First-principles data

C4Cr2MoTa [Pmm2, #25], 22% unlike-species pairs, Pmm2 ordering by RPA@r2SCAN -> energy relative to the Pmm2 ordering with 44% unlike pairs -1.528 meV atom⁻¹
C4CrMo2W [Cm, #8] by DFT-LDA (remark: doubtful: it includes the strain energy of another functional's geometry) -> energy relative to the Pmm2 ordering with 44% unlike pairs 3.283 meV atom⁻¹